Crystal; Symmetry; Functional; Remark; Result
trigonal YLaCN2O2; No. 156; PBE0; -; calculated band gap 5.87 eV
orthorhombic Cu2Ti3AgPt4; No. 47; r2SCAN; -; formation energy -0.60 eV/atom
tetragonal IrLaSiP; No. 129; HSE06; without LO-TO splitting; highest zone-center phonon 531 cm-1
orthorhombic CuReV2As2; No. 74; optPBE-vdW; -; density of states within about 0.4 eV of the Fermi level 0.578 states/eV per atom